When monoclinic gadolinium pyrosilicate in P21/c is calculated with r2SCAN, the stiffness matrix element C11 is 271 GPa, the stiffness matrix element C12 is 52.6 GPa, the stiffness matrix element C13 is 55.6 GPa, the stiffness matrix element C22 is 197 GPa, the stiffness matrix element C23 is 65.4 GPa and the stiffness matrix element C33 is 233 GPa.

When tetragonal Y5RhSe4 (yttrium rhodium selenide) in I4/mmm is calculated with r2SCAN, the stiffness matrix element C11 is 131 GPa, the stiffness matrix element C12 is 78.0 GPa, the stiffness matrix element C13 is 40.2 GPa, the stiffness matrix element C33 is 144 GPa, the stiffness matrix element C44 is 34.4 GPa and the stiffness matrix element C66 is 81.9 GPa.

When rhombohedral COZr6 in R32 is calculated with r2SCAN, the stiffness matrix element C11 is 211 GPa, the stiffness matrix element C12 is 99.4 GPa, the stiffness matrix element C13 is 81.8 GPa, the stiffness matrix element C33 is 219 GPa, the stiffness matrix element C44 is 60.8 GPa and the stiffness matrix element C14 is -9.3 GPa.

We ran r2SCAN on orthorhombic BaSrLa4O8 (barium strontium lanthanum oxide) in Pmc21 and found that its stiffness matrix element C11 is 207 GPa, its stiffness matrix element C12 is 75.4 GPa, its stiffness matrix element C13 is 67.2 GPa, its stiffness matrix element C22 is 139 GPa, its stiffness matrix element C23 is 30.9 GPa and its stiffness matrix element C33 is 90.0 GPa.